Calculated properties

first transition state in the aqueous cleavage of the Si-N bond of Si(NH2)2(OH)-NHSiH3 (a cluster model of silicon nitride) by water, 3 further explicit waters, in pure water, associative path; at this point: Si-O forms | B3LYP-D4/C-PCM | Si–N_LG distance (LG: leaving group) 1.733 Å | modulus of the imaginary frequency ω_i 109 cm⁻¹ | Si-O distance (forming bond) 2.321 Å | forming bond–leaving group bond angle 82 deg
third intermediate in the aqueous cleavage of the Si-N bond of Si(NHSiH3)F2-NHSiH3 (a cluster model of silicon nitride) by HF with H3O⁺, 3 further explicit waters, etchant at 1 mol/L, its parts already together, associative path; at this point: adduct | B3LYP-D4/C-PCM | Si–N_LG distance (LG: leaving group) 1.818 Å
TS3 for Si–N cleavage in Si(NH2)2F-NHSiH3 (Si3N4 cluster model) by H2F3⁻ in water, 3 further explicit waters, etchant at 1 mol/L, associative path; at this point: Si-O forms | B3LYP-D4/C-PCM | Si–N_LG distance (LG: leaving group) 1.732 Å | modulus of the imaginary frequency ω_i 101 cm⁻¹ | Si-O distance (forming bond) 2.640 Å | forming bond–leaving group bond angle 83 deg
intermediate in the aqueous cleavage of the Si-N bond of Si(OH)3-NH2 (a cluster model of silicon nitride) by OH⁻, no further explicit waters, etchant at 1 mol/L, associative path; at this point: adduct | B3LYP-D4/C-PCM | Si–N_LG distance (LG: leaving group) 2.113 Å
reactant-side complex on the gas-phase pathway from HN(CH3)2 + cyclo[NHSiH2NHSiH2] to CH3N(CH3)SiH2NHSiH2NH2, singlet; second reactant: a molecular model of a silazane ring of two Si; surface modeled: silicon nitride | ωB97X-D3(BJ) | separation of the silicon and nitrogen atoms between which the reaction forms a bond 2.28 Å | MBO of the Si–N bond that forms in the reaction 0.31
TS3 for Si–N cleavage in SiF3-N(SiH3)2 (Si3N4 cluster model) by OH⁻ in water, 3 further explicit waters, etchant at 1 mol/L, associative path; at this point: Si-N breaks and 2 H transfers | B3LYP-D4/C-PCM | Si–N_LG distance (LG: leaving group) 1.955 Å | modulus of the imaginary frequency ω_i 1019 cm⁻¹
the fourth transition state in the aqueous cleavage of the Si-N bond of SiF3-N(SiH3)2 (a cluster model of silicon nitride) by F⁻, 3 further explicit waters, etchant at 1 mol/L, associative path; at this point: Si-N breaks | B3LYP-D4/C-PCM | Si–N_LG distance (LG: leaving group) 2.788 Å | modulus of the imaginary frequency ω_i 48 cm⁻¹
intermediate in the aqueous cleavage of the Si-N bond of Si(OH)3-N(CH3)2 (a cluster model of SiCN) by water, 3 further explicit waters, in pure water, associative path; at this point: adduct | B3LYP-D4/C-PCM | Si–N_LG distance (LG: leaving group) 2.021 Å
second transition state in the aqueous cleavage of the Si-N bond of SiH-NH at a corner of the cage Si4(NH)6, whose other corners bear H (a cluster model of silicon nitride) by acid hydrolysis with H3O⁺, 3 further explicit waters, etchant at 1 mol/L, associative path; at this point: Si-N breaks and H transfer | B3LYP-D4/C-PCM | Si–N_LG distance (LG: leaving group) 2.449 Å | modulus of the imaginary frequency ω_i 137 cm⁻¹
fourth transition state in the aqueous cleavage of the Si-N bond of Si(SiH3)(NH2)2-NHSiH3 (a cluster model of silicon-rich nitride) by HF2⁻, 3 further explicit waters, etchant at 1 mol/L, associative path; at this point: H transfer | B3LYP-D4/C-PCM | Si–N_LG distance (LG: leaving group) 2.085 Å | modulus of the imaginary frequency ω_i 951 cm⁻¹
second transition state for cleavage of the Si-N bond in the silicon nitride cluster model Si(OH)3-N(SiH3)2 by aqueous H2F3⁻, 3 further explicit waters, etchant at 1 mol/L, associative path; at this point: H transfer | B3LYP-D4/C-PCM | Si–N_LG distance (LG: leaving group) 1.834 Å | modulus of the imaginary frequency ω_i 477 cm⁻¹
fourth transition state in the aqueous cleavage of the Si-N bond of Si(NH2)2(OH)-NHSiH3 (a cluster model of silicon nitride) by water (helped by HF), 3 further explicit waters, etchant at 1 mol/L, associative path; at this point: Si-N breaks | B3LYP-D4/C-PCM | Si–N_LG distance (LG: leaving group) 2.760 Å | modulus of the imaginary frequency ω_i 35 cm⁻¹